Simulation summary

amorphous phase of In-Ga-Zn-O with 2:1:2 cation stoichiometry, Zn atom (bonded to 4 O at 1.95 to 2.12 Å), defect-free, quenched sample 5 by LAK on r2SCAN geometries (remark: such values missed their lab check; a learned potential made the glass) -> quadrupole coupling C_Q of ⁶⁷Zn 19.9 MHz
amorphous phase of In-Ga-Zn-O with 1:3:6 cation stoichiometry, Zn atom (bonded to 4 O; 2.63 Å from the defect) at interstitial H (charge -1; as H on metal; nearest metals Zn at 1.6 Å, In at 2.2 Å, Zn at 2.6 Å, Ga at 2.7 Å and Ga at 3.1 Å) by LAK on r2SCAN geometries (remark: such values missed their lab check; a learned potential made the glass; usually not the lowest form at this charge; includes a lasting rearrangement of the glass) -> quadrupole coupling C_Q of ⁶⁷Zn -24.2 MHz
non-crystalline Ga-Zn oxide of metal composition Ga:Zn = 1:2, Zn atom (bonded to 5 O; 3.98 Å from the defect) at an O vacancy holding one H (charge -1; as H on metal; the missing O was bonded to 1 Ga and 3 Zn; nearest metals Zn at 1.8 Å, Zn at 1.9 Å, Zn at 1.9 Å, Ga at 2.3 Å and Zn at 3.2 Å) by DFT-r2SCAN (remark: such values missed their lab check; a learned potential made the glass; metals trap two of the electrons, and in HSE06 such forms are almost never as stable as charge +1) -> quadrupole coupling C_Q of ⁶⁷Zn 18.9 MHz, field-gradient asymmetry η 0.31
non-crystalline Ga-Zn oxide of metal composition Ga:Zn = 1:5, Zn atom (bonded to 4 O; 2.55 Å from the defect) at interstitial H (charge -1; as a hydroxyl; nearest metals Zn at 2.4 Å, Zn at 2.5 Å, Zn at 2.5 Å, Zn at 2.6 Å and Ga at 2.8 Å) by LAK on r2SCAN geometries (remark: such values missed their lab check; a learned potential made the glass; metals trap two of the electrons, and in HSE06 such forms are almost never as stable as charge +1; includes a lasting rearrangement of the glass) -> quadrupole coupling C_Q of ⁶⁷Zn 30.1 MHz
non-crystalline In-Zn oxide of metal composition In:Zn = 1:2, Zn atom (bonded to 3 O and 1 H; to 4 O without the defect; 1.76 Å from the defect) at an O vacancy with two H 4.3 Å away (charge 0; as two H on metals; the missing O was bonded to 4 In; the metals nearest to the vacant site are In at 2.2 Å, In at 2.7 Å, In at 2.7 Å, In at 2.9 Å and Zn at 3.0 Å) by HSE06 on r2SCAN geometries (remark: such values missed their lab check; a learned potential made the glass; includes a lasting rearrangement of the glass) -> quadrupole coupling C_Q of ⁶⁷Zn -24.5 MHz
amorphous phase of In-Ga-Zn-O with 3:2:1 cation stoichiometry, Zn atom (bonded to 4 O at 1.92 to 2.04 Å), defect-free, quenched sample 5 by r2SCAN with semicore states (remark: such values missed their lab check; a learned potential made the glass; the sign means little, as η is near 1) -> quadrupole coupling C_Q of ⁶⁷Zn -19.8 MHz
amorphous In-Ga-Zn oxide (In:Ga:Zn = 1:1:4), Zn atom (bonded to 4 O; 3.97 Å from the defect) at an O vacancy with one H 3.8 Å away (charge -1; as H on metal; the missing O was bonded to 1 In, 1 Ga and 2 Zn; the metals nearest to the vacant site are Zn at 1.6 Å, In at 1.6 Å, Zn at 2.1 Å, Zn at 2.4 Å and Ga at 2.9 Å) by DFT-r2SCAN (remark: such values missed their lab check; a learned potential made the glass; it may ionize in a larger cell; metals trap two of the electrons, and in HSE06 such forms are almost never as stable as charge +1; the sign means little, as η is near 1) -> quadrupole coupling C_Q of ⁶⁷Zn 30.4 MHz, field-gradient asymmetry η 1
non-crystalline In-Zn oxide of metal composition In:Zn = 1:3, Zn atom (bonded to 4 O at 1.96 to 2.15 Å), defect-free, quenched sample 6 by r2SCAN with semicore states (remark: such values missed their lab check; a learned potential made the glass) -> quadrupole coupling C_Q of ⁶⁷Zn 39.7 MHz
amorphous phase of In-Ga-Zn-O with 4:1:1 cation stoichiometry, Zn atom (bonded to 3 O; to 4 O without the defect; 2.52 Å from the defect) at an O vacancy holding one H (charge +1; as H on metal; the missing O was bonded to 3 In and 1 Zn; nearest metals In at 2.2 Å, In at 2.3 Å, Zn at 2.5 Å, In at 2.6 Å and Ga at 3.3 Å) by LAK on r2SCAN geometries (remark: such values missed their lab check; a learned potential made the glass) -> quadrupole coupling C_Q of ⁶⁷Zn 55.5 MHz
amorphous In-Zn oxide (In:Zn = 1:5), Zn atom (bonded to 3 O and 1 H; to 4 O without the defect; 1.86 Å from the defect) at an O vacancy holding two H (charge 0; as two H on metals; the missing O was bonded to 4 Zn; nearest metals Zn at 1.7 Å, Zn at 2.0 Å, Zn at 2.1 Å, Zn at 2.6 Å and In at 3.1 Å) by DFT-r2SCAN (remark: such values missed their lab check; a learned potential made the glass) -> quadrupole coupling C_Q of ⁶⁷Zn 30.5 MHz, field-gradient asymmetry η 0.10
amorphous phase of In-Ga-Zn-O with 2:3:1 cation stoichiometry, Zn atom (bonded to 5 O; 2.75 Å from the defect) at interstitial H (charge +1; as a hydroxyl; nearest metals Ga at 2.6 Å, Ga at 2.6 Å, In at 2.7 Å, Zn at 2.8 Å and Ga at 2.8 Å) by LAK on r2SCAN geometries (remark: such values missed their lab check; a learned potential made the glass; includes a lasting rearrangement of the glass) -> quadrupole coupling C_Q of ⁶⁷Zn -15.7 MHz
non-crystalline In-Zn oxide of metal composition In:Zn = 1:1, Zn atom (bonded to 4 O at 1.92 to 2.10 Å), defect-free, quenched sample 5 by r2SCAN with semicore states (remark: such values missed their lab check; a learned potential made the glass) -> quadrupole coupling C_Q of ⁶⁷Zn 18.9 MHz
amorphous phase of In-Ga-Zn-O with 2:1:3 cation stoichiometry, Zn atom (bonded to 5 O; 3.73 Å from the defect) at an O vacancy with one H 3.6 Å away (charge -1; as H on metal; the missing O was bonded to 1 In, 2 Ga and 1 Zn; the metals nearest to the vacant site are Ga at 1.3 Å, In at 1.7 Å, Zn at 2.7 Å, Ga at 3.1 Å and Zn at 3.3 Å) by HSE06 on r2SCAN geometries (remark: such values missed their lab check; a learned potential made the glass; metals trap two of the electrons, and in HSE06 such forms are almost never as stable as charge +1) -> quadrupole coupling C_Q of ⁶⁷Zn 15.1 MHz
InGaZnO$_4$ in the amorphous phase, Zn atom (bonded to 4 O; 3.63 Å from the defect) at an O vacancy with one H 4.0 Å away (charge -1; as H on metal; the missing O was bonded to 1 In, 1 Ga and 1 Zn; the metals nearest to the vacant site are Ga at 1.4 Å, In at 1.7 Å, Zn at 2.2 Å, Zn at 3.3 Å and In at 3.5 Å) by LAK on r2SCAN geometries (remark: such values missed their lab check; a learned potential made the glass; metals trap two of the electrons, and in HSE06 such forms are almost never as stable as charge +1) -> quadrupole coupling C_Q of ⁶⁷Zn -22.5 MHz
amorphous phase of In-Ga-Zn-O with 1:4:1 cation stoichiometry, Zn atom (neighbours O at 1.84, 1.85 and 1.98 Å; nearest metal In at 3.07 Å; 3.83 Å from the defect) at an O vacancy (charge +2; the missing O was bonded to 1 In and 2 Ga; nearest metals Ga at 2.1 Å, In at 2.1 Å, Ga at 2.6 Å, Ga at 3.0 Å and In at 3.5 Å) by HSE06 on r2SCAN geometries (remark: such values missed their lab check; a learned potential made the glass) -> quadrupole coupling C_Q of ⁶⁷Zn 48.1 MHz, field-gradient asymmetry η 0.77
amorphous phase of In-Ga-Zn-O with 1:3:2 cation stoichiometry, Zn atom (neighbours O at 1.90, 1.95, 2.00 and 2.03 Å; nearest metal Zn at 2.88 Å; 3.94 Å from the defect) at interstitial H (charge +1; as a hydroxyl; nearest metals Zn at 2.3 Å, Ga at 2.3 Å, Zn at 2.8 Å, Ga at 2.9 Å and Ga at 3.0 Å) by LAK on r2SCAN geometries (remark: such values missed their lab check; a learned potential made the glass; includes a lasting rearrangement of the glass) -> quadrupole coupling C_Q of ⁶⁷Zn -24.3 MHz, field-gradient asymmetry η 0.17